At the PET-OMAD-S (machine-learned potential) level, the (110) surface of CaRu2Ga3 (space group Cmcm) (18.1 Å film) shows a surface energy of 1.4 J/m2.
At the r2SCAN meta-GGA level, the (001) facet of Mn2Pd3 intermetallic (space group I4/mmm) (15.5 Å slab) (remark: not the ground state) shows a surface energy of 1.4 J/m2.
According to DFT (PBEsol), the (11-20) facet of TiRhZn intermetallic (space group P-3m1) (6.5 Å slab) has a surface energy of 1.8 J/m2.
At the HSE06 hybrid DFT level, the (010) surface of Zr2Ti3Ge4 (space group P21/c) (10.3 Å film) (remark: doubtful: it includes the strain energy of another functional's geometry) shows a surface energy of 2.2 J/m2.
At the PET-OMat-S (machine-learned potential) level, the (100) facet of Cs2HgSnTe4 (cesium mercury tin telluride) (space group I-42m) (9.0 Å slab) shows a surface energy of 0.1 J/m2.
At the DFT (PBEsol) level, the (100) facet of Au2AgIn intermetallic (space group I-4m2) (4.1 Å slab) shows a surface energy of 1.0 J/m2.
At the DFT (PBEsol) level, the (110) facet of La2O (lanthanum oxide) (space group P4/mmm) (12.8 Å slab) shows a surface energy of 0.8 J/m2.
According to HSE06 hybrid DFT, the (100) surface of Cu2HfS3 (space group P21/m) (18.1 Å film) has a surface energy of 0.3 J/m2.
At the HSE06 hybrid DFT level, the (110) facet of CsSnS3 (cesium tin sulfide) (space group P-1) (14.4 Å slab) shows a surface energy of 0.1 J/m2.
According to DFT (PBEsol), the (100) facet of Nb4Ru intermetallic (space group C2/m) (12.9 Å slab) has a surface energy of 3.1 J/m2.
According to DFT (PBEsol), the (101) surface of Nb4Mo (space group I4/m) (8.8 Å film) has a surface energy of 2.9 J/m2.
At the PET-OMat-S (machine-learned potential) level, the (010) facet of LaScNiS3 (lanthanum scandium nickel sulfide) (space group P2_1/m) (5.6 Å slab) shows a surface energy of 1.0 J/m2.
At the DFT-LDA level, the (010) facet of RbHg2InTe4 (rubidium mercury indium telluride) (space group I222) (13.2 Å slab) (remark: doubtful: it includes the strain energy of another functional's geometry) shows a surface energy of 0.2 J/m2.
According to r2SCAN meta-GGA, the (010) RaAg2SiSe4 surface (space group I222) (10.9 Å slab) has a surface energy of 0.3 J/m2.
According to DFT-LDA, the (100) facet of Pt2Pd8Bi intermetallic (space group C2/m) (13.8 Å slab) (remark: doubtful: it includes the strain energy of another functional's geometry) has a surface energy of 2.6 J/m2.
At the PET-OMat-S (machine-learned potential) level, the (100) facet of Co2Ni intermetallic (space group I4/mmm) (6.1 Å slab) shows a surface energy of 2.5 J/m2.